Simulation summary

At the HSE level, orthorhombic CaMnO2 (space group Pmmn) (superlattice with a 2 + 2 repeat) shows a largest atomic spin magnetic moment of 4.570 μB.